- Ru (ruthenium metal) in P63/mmc, No. 194, free-standing [10-10] NW (diameter 0.94 nm), 24-atom repeat unit: r2SCAN share of the bulk's bonds lost in the ideal cut (bonds of up to 3.17 Å) 27 %, share of undercoordinated atoms in the ideal cut 75 %